Computed values

- β-N4Si3, Au_i center, spin state with total moment 1 μB for defect charge -2 and 0 μB for defect charge -3: r2SCAN (remark: one charge is never the lowest (negative U)) generalized coordinate change ΔQ, charge states -2/-3 1.42 amu^½ Å, maximum displacement of any atom between the q = -2 and q = -3 geometries 0.13 Å
- diamond-cubic Ge, Rh_Ge center, spin state with total moment 0 μB for defect charge +1 and 1 μB for defect charge 0: HISS generalized coordinate change ΔQ, charge states +1/0 3.13 amu^½ Å, maximum displacement of any atom between the q = +1 and q = 0 geometries 0.13 Å
- α-quartz O2Si in P3221, No. 154, Pt_i center, M_tot = 1 μ_B at q = -1, M_tot = 0 μ_B at q = -2, metastable state at q = -2: DD-r2SCAN (remark: one charge is never the lowest (negative U)) generalized coordinate change ΔQ, charge states -1/-2 6.75 amu^½ Å, maximum displacement of any atom between the q = -1 and q = -2 geometries 0.38 Å
- GaInO4Zn in P2/m, No. 10, Zn_Ga-H_i associate, cation-ordered cell, M = 1 μB at charge +1, M = 0 μB at charge 0: HSE06 generalized coordinate change ΔQ, charge states +1/0 2.88 amu^½ Å, maximum displacement of any atom between the q = +1 and q = 0 geometries 0.27 Å